compound, space group, system, method, remark, energy of H2's fragments side by side in r2SCAN [eV]
tetragonal Pu2ZnBi4(0 0 1) surface, "P-4m2, No. 115", -, r2SCAN, "on the Pu side of (001), next to Pu", 0.10
Sr2NbO4, I4/mmm, (101) surface, r2SCAN, "on (101), next to Nb and Sr", -2.59
La5RuTe4, I4/m, (001) surface, r2SCAN, "on (001), next to La and Ru", -1.78
monoclinic Ce7Ti4O6Se12(2 0 1) surface, "Cm, No. 8", -, r2SCAN, "on the first side of (201), next to Se", -0.47
orthorhombic LuFeO3, Pnma, (121) surface, r2SCAN, "on (121), next to Fe, Lu and O", -0.73
monoclinic Cu2CdSiTe3Se(0 1 0) surface, "Cm, No. 8", -, r2SCAN, "on (010), next to Cd, Cu and Te", 0.29
scheelite-type SrMoO4(0 0 1) surface, "I41/a, No. 88", -, r2SCAN, "on (001), next to Mo and O", 0.84
rhombohedral La2SnAs(10-14) surface, "R-3m, No. 166", -, r2SCAN, "on (10−14), next to La and Sn", -0.74